Computed values

MgLa2SiO6 in I4/m, (100) surface, 10.7 Å film
functional: DFT (r2SCAN)
electron affinity: 2.13 eV

ScSbTe3 (010) surface in Pnma, 8.4 Å slab
functional: BEEF-vdW
electron affinity: 4.37 eV

MgCd3HgTe5 (010) surface in Cm, 9.2 Å slab
functional: rMS-RPBEl
electron affinity: 3.67 eV

SnF3 in Fm-3m, (001) surface, 4.3 Å film
functional: hybrid DFT (HSE06)
electron affinity: 4.36 eV